{"compound": "RuAl (ruthenium aluminide)", "space_group": "No. 221", "system": "under uniaxial tension along [111], all other stress components relaxed", "method": "DFT (r2SCAN)", "remark": "not checked against measurements; run without spin, though a magnetic state lies lower at the highest stress; approximate; only a few wavevectors were tested", "soft-phonon-limited theoretical strength (true stress) [GPa]": 23.8, "critical engineering tensile strain εc for the first lattice instability [%]": 14.0}